First-principles data

## transition state of the second step of aqueous silicon–nitrogen bond cleavage by H$_3$PO$_4$ in the silicon nitride model compound Si(OH)$_3$–NHSi(NH$_2$)$_3$, 3 further explicit waters, etchant at 1 mol/L, associative path; at this point: Si-N breaks
B3LYP-D4/C-PCM results
Si-N distance (bond to the leaving group): 2.490 Å
magnitude of the imaginary frequency: 109 cm-1

## intermediate, Si-N cleavage in Si(CH$_3$)$_2$(NH$_2$)-NHSiH$_3$ by H2O (aq), cluster model of SiCN, 3 further explicit waters, in pure water, associative path; at this point: adduct
B3LYP-D4/C-PCM results
Si-N distance (bond to the leaving group): 1.763 Å
Si-O distance (new bond): 1.763 Å
angle between the new bond and the bond to the leaving group: 94 degrees

## transition state of the second step of aqueous silicon–nitrogen bond cleavage by HF in the silicon nitride model compound Si(OH)$_3$–NH$_2$, 4 further explicit waters, etchant at 1 mol/L, associative path; at this point: Si-N breaks
B3LYP-D4/C-PCM results
Si-N distance (bond to the leaving group): 2.740 Å
magnitude of the imaginary frequency: 94 cm-1

## fourth transition state in the aqueous cleavage of the Si-N bond of Si(NH2)3-N(SiH3)2 (a cluster model of silicon nitride) by water (helped by acetic acid), 3 further explicit waters, etchant at 1 mol/L, associative path; at this point: Si-N breaks
B3LYP-D4/C-PCM results
Si-N distance (bond to the leaving group): 2.438 Å
magnitude of the imaginary frequency: 149 cm-1

## the reactant complex of the gas-phase ligand exchange SiH(N(CH3)2)3 + AlCl3 → SiHCl(N(CH3)2)2 + Al(N(CH3)2)Cl2, singlet
ωB97X-D3(BJ) results
Si-N distance (bond that the reaction breaks): 1.85 Å
Si-N Mayer bond order (bond that the reaction breaks): 0.78
Al-Cl distance (bond that the reaction breaks): 2.12 Å
Al-Cl Mayer bond order (bond that the reaction breaks): 1.08
Si-Cl distance (bond that the reaction forms): 3.70 Å
Si-Cl Mayer bond order (bond that the reaction forms): 0.05

## the gas-phase reaction MoH2Cp2 + cyclo[NHSiH2NHSiH2] → MoH(NHSiH2NHSiH3)Cp2, second reactant: a molecular model of a silazane ring of two Si; surface modeled: silicon nitride
ωB97X-D3(BJ) results
remark: a structure keeps a stray imaginary mode
Si-N distance (reacting bond in the second reactant): 1.73 Å
Si-N Mayer bond order (reacting bond in the second reactant): 1.05
Hirshfeld charge on the Si at the reaction site in the second reactant: 0.42 e

## the intermediate in the aqueous cleavage of the Si-N bond of Si(OSi(OH)3)(OH)2-NHSiH3 (a cluster model of nitride with silica on it) by H2PO4⁻, 3 further explicit waters, etchant at 1 mol/L, associative path; at this point: adduct
B3LYP-D4/C-PCM results
Si-N distance (bond to the leaving group): 2.004 Å

## second activated complex formed as water breaks the Si–N bond of Si(NH$_2$)(OH)$_2$-N(SiH$_3$)$_2$ (a cluster mimicking silicon nitride) with the help of NH$_3$ in an aqueous medium, 3 further explicit waters, etchant at 1 mol/L, associative path; at this point: H transfer
B3LYP-D4/C-PCM results
Si-N distance (bond to the leaving group): 1.766 Å
magnitude of the imaginary frequency: 808 cm-1

## product complex of the gas-phase ligand exchange Cu(iPr-amd) + SiCl4 → CuCl + SiCl3N(C(CH3)(NCH(CH3)2))(CH(CH3)2), singlet; iPr-amd: N,N'-diisopropylacetamidinate
ωB97X-D3(BJ) results
Si-N distance (bond that the reaction forms): 1.71 Å
Si-N Mayer bond order (bond that the reaction forms): 1.16

## gas-phase protolytic ligand exchange Si(CH$_3$)$_2$(N(CH$_3$)$_2$)(NH$_2$) + NH$_3$ → Si(CH$_3$)(N(CH$_3$)$_2$)(NH$_2$)$_2$ + CH$_4$
ωB97X-D3(BJ) results
Si-N distance (new bond in the first product): 1.72 Å
Si-N Mayer bond order (new bond in the first product): 1.20
Hirshfeld charge on the Si in the first product: 0.45 e
H-C distance (new bond in the second product): 1.10 Å
H-C Mayer bond order (new bond in the second product): 1.00

## intermediate 3 for water attack on the Si–N bond of Si(OH)$_3$–NHSi(NH$_2$)$_3$ (model cluster for SiNₓ) with H$_3$PO$_4$ assistance, in water, 3 further explicit waters, etchant at 1 mol/L, associative path; at this point: adduct
B3LYP-D4/C-PCM results
Si-N distance (bond to the leaving group): 2.066 Å

## TS2 (Si–N bond cleavage, SiCN model cluster Si(CH$_3$)(OH)$_2$-NHSiH$_3$, aqueous H$_3$PO$_4$ + H$_3$O⁺ etchant), 3 further explicit waters, etchant at 1 mol/L, its parts already together, associative path; at this point: Si-N breaks
B3LYP-D4/C-PCM results
Si-N distance (bond to the leaving group): 2.676 Å
magnitude of the imaginary frequency: 73 cm-1

## the second transition state in the aqueous cleavage of the Si-N bond of SiF3-NHSiF3 (a cluster model of silicon nitride) by OH⁻, 3 further explicit waters, etchant at 1 mol/L, associative path; at this point: Si-O forms
B3LYP-D4/C-PCM results
Si-N distance (bond to the leaving group): 1.778 Å
magnitude of the imaginary frequency: 54 cm-1
Si-O distance (forming bond): 2.739 Å
angle between the forming bond and the bond to the leaving group: 83 degrees

## the first transition state in the aqueous cleavage of the Si-N bond of Si(OH)3-NHSiH3 (a cluster model of silicon nitride) by HF, 2 further explicit waters, etchant at 1 mol/L, associative path; at this point: Si-F forms
B3LYP-D4/C-PCM results
Si-N distance (bond to the leaving group): 1.853 Å
magnitude of the imaginary frequency: 105 cm-1
Si-F distance (forming bond): 2.557 Å
angle between the forming bond and the bond to the leaving group: 171 degrees

## the second intermediate in the aqueous cleavage of the Si-N bond of Si(SiH3)2(NH2)-NHSiH3 (a cluster model of silicon-rich nitride) by HF2⁻, 3 further explicit waters, etchant at 1 mol/L, associative path; at this point: adduct
B3LYP-D4/C-PCM results
Si-N distance (bond to the leaving group): 1.862 Å

## aqueous-phase intermediate of Si-N bond breaking in cluster Si(OH)$_3$-NHSiH$_3$ (Si3N4 model) by H$_3$PO$_4$, 4 further explicit waters, etchant at 1 mol/L, associative path; at this point: adduct
B3LYP-D4/C-PCM results
Si-N distance (bond to the leaving group): 1.980 Å

## fourth transition state in the aqueous cleavage of the Si-N bond of Si(NH2)3-NH2 (a cluster model of silicon nitride) by acid hydrolysis with H3O⁺, 6 further explicit waters, etchant at 1 mol/L, associative path; at this point: Si-N breaks
B3LYP-D4/C-PCM results
Si-N distance (bond to the leaving group): 3.068 Å
magnitude of the imaginary frequency: 59 cm-1

## second transition state for cleavage of the Si-N bond in the silicon nitride cluster model Si(OH)$_3$-NHSiH$_3$ by aqueous OH⁻, 2 further explicit waters, etchant at 1 mol/L, associative path; at this point: H transfer
B3LYP-D4/C-PCM results
Si-N distance (bond to the leaving group): 1.940 Å
magnitude of the imaginary frequency: 1029 cm-1

## the first intermediate in the aqueous cleavage of the Si-N bond of Si(OH)3-NHSiH3 (a cluster model of silicon nitride) by OH⁻, 1 further explicit water, etchant at 1 mol/L, associative path; at this point: adduct
B3LYP-D4/C-PCM results
Si-N distance (bond to the leaving group): 1.752 Å

## first intermediate in the aqueous cleavage of the Si-N bond of Si(CH3)(NH2)2-NHSiH3 (a cluster model of SiCN) by HF with H3PO4, 3 further explicit waters, etchant at 1 mol/L, its parts already together, associative path; at this point: adduct
B3LYP-D4/C-PCM results
Si-N distance (bond to the leaving group): 1.744 Å
Si-F distance (new bond): 1.743 Å
angle between the new bond and the bond to the leaving group: 89 degrees

## fourth transition state in the aqueous cleavage of the Si-N bond of Si(NH2)3-N(SiH3)2 (a cluster model of silicon nitride) by HF with H3PO4, 3 further explicit waters, etchant at 1 mol/L, its parts already together, associative path; at this point: Si-F breaks
B3LYP-D4/C-PCM results
Si-N distance (bond to the leaving group): 1.730 Å
magnitude of the imaginary frequency: 87 cm-1

## second transition state in the aqueous cleavage of the Si-N bond of Si(NHSiH3)2(NH2)-NHSiH3 (a cluster model of silicon nitride) by F⁻ with NH4⁺, 3 further explicit waters, etchant at 1 mol/L, its parts already together, associative path; at this point: H transfer
B3LYP-D4/C-PCM results
Si-N distance (bond to the leaving group): 1.774 Å
magnitude of the imaginary frequency: 784 cm-1

## second intermediate in the aqueous cleavage of the Si-N bond of SiF$_3$-NHSi(CH$_3$)$_3$ (a cluster model of SiCN) by water (helped by H$_3$PO$_4$), 3 further explicit waters, etchant at 1 mol/L, associative path; at this point: adduct
B3LYP-D4/C-PCM results
Si-N distance (bond to the leaving group): 1.906 Å
Si-O distance (new bond): 1.668 Å
angle between the new bond and the bond to the leaving group: 87 degrees

## the first transition state in the aqueous cleavage of the Si-N bond of Si(NHSiH3)(NH2)2-NHSiH3 (a cluster model of silicon nitride) by H3PO4 with H3O⁺, 3 further explicit waters, etchant at 1 mol/L, its parts already together, associative path; at this point: Si-O forms
B3LYP-D4/C-PCM results
Si-N distance (bond to the leaving group): 1.686 Å
magnitude of the imaginary frequency: 81 cm-1
Si-O distance (forming bond): 2.368 Å
angle between the forming bond and the bond to the leaving group: 78 degrees

## second transition state in the aqueous cleavage of the Si-N bond of Si(NH$_2$)F$_2$-NHSiH$_3$ (a silicon nitride cluster model) by H$_3$PO$_4$ with H$_3$O⁺, 3 further explicit waters, etchant at 1 mol/L, its parts already together, associative path; at this point: H transfer
B3LYP-D4/C-PCM results
Si-N distance (bond to the leaving group): 1.780 Å
magnitude of the imaginary frequency: 883 cm-1

## TS1 structure on the aqueous-phase pathway for Si–N scission of Si(CH$_3$)(NH$_2$)$_2$-NHSiH$_3$ (a molecular model of SiCN) by the H$_2$PO$_4$⁻ anion, 3 further explicit waters, etchant at 1 mol/L, associative path; at this point: Si-O forms
B3LYP-D4/C-PCM results
Si-N distance (bond to the leaving group): 1.729 Å
magnitude of the imaginary frequency: 83 cm-1
Si-O distance (forming bond): 2.204 Å
angle between the forming bond and the bond to the leaving group: 78 degrees

## INT3 of Si-N bond cleavage in the Si₃N₄ cluster model Si(NHSiH$_3$)F$_2$-NHSiH$_3$ by HF in aqueous solution, 3 further explicit waters, etchant at 1 mol/L, associative path; at this point: adduct
B3LYP-D4/C-PCM results
Si-N distance (bond to the leaving group): 1.953 Å
Si-O distance (new bond): 1.899 Å
angle between the new bond and the bond to the leaving group: 173 degrees

## first TS of Si-N bond scission by the HF$_2$⁻ ion in aqueous solution (SiF$_3$-N(SiH$_3$)$_2$ cluster model of silicon nitride), 4 further explicit waters, etchant at 1 mol/L, associative path; at this point: Si-F forms
B3LYP-D4/C-PCM results
Si-N distance (bond to the leaving group): 1.685 Å
magnitude of the imaginary frequency: 67 cm-1
Si-F distance (forming bond): 2.477 Å
angle between the forming bond and the bond to the leaving group: 81 degrees

## second activated complex formed as water breaks the Si–N bond of Si(NH$_2$)$_2$(OH)-N(SiH$_3$)$_2$ (a cluster mimicking silicon nitride) with the help of NH$_3$ in an aqueous medium, 3 further explicit waters, etchant at 1 mol/L, associative path; at this point: Si-N breaks
B3LYP-D4/C-PCM results
Si-N distance (bond to the leaving group): 2.870 Å
magnitude of the imaginary frequency: 78 cm-1

## first intermediate in the aqueous cleavage of the Si-N bond of Si(NH2)F2-N(SiH3)2 (a cluster model of silicon nitride) by F⁻ with NH4⁺, 3 further explicit waters, etchant at 1 mol/L, its parts already together, associative path; at this point: adduct
B3LYP-D4/C-PCM results
Si-N distance (bond to the leaving group): 1.751 Å

## fourth transition structure for aqueous-phase cleavage of Si-N in SiF$_3$-NHSiH$_3$ by OH⁻ ion, as a cluster model of silicon nitride, 4 further explicit waters, etchant at 1 mol/L, associative path; at this point: Si-N breaks
B3LYP-D4/C-PCM results
Si-N distance (bond to the leaving group): 2.315 Å
magnitude of the imaginary frequency: 173 cm-1

## gas-phase reaction Hf(CH3O)(MeCp)2(CH3) + cyclo[NHSiH2NHSiH2] → Hf(NHSiH2NHSiH2(cyclo[C(CH3)CHCHCHCH]))(CH3O)(MeCp)(CH3), second reactant: a molecular model of a silazane ring of two Si; surface modeled: silicon nitride
ωB97X-D3(BJ) results
remark: a structure keeps a stray imaginary mode
Si-N distance (reacting bond in the second reactant): 1.73 Å
Si-N Mayer bond order (reacting bond in the second reactant): 1.05
Hirshfeld charge on the Si at the reaction site in the second reactant: 0.42 e